Computed values

- rhombohedral AlSc2Y2N5 (R3m, no. 160): DFT (r2SCAN) (remark: without LO-TO splitting) highest optical phonon frequency at Γ 666 1/cm
- Ru6AlSi (P4/mmm): DFT (r2SCAN) (remark: without LO-TO splitting) highest optical phonon frequency at Γ 295 1/cm
- Sc2O3 (C2/m): DFT (r2SCAN) D_calc 3.809 g cm⁻³, mean nearest-neighbour distance 2.032 Å, cell parameter along the b axis 3.152 Å, lattice constant c 6.754 Å, conventional unit cell angle β 107.2 deg, average Sc-site bond length (first coordination sphere) 2.103 Å; vs measured: Sc2O3 (body-centred cubic, Ia-3): density 3.864 g/cm³
- cubic Mg4TeSe3 (Pm-3m, no. 221): PET-OMat-S (machine-learned potential) V/N 22.5 Å³/atom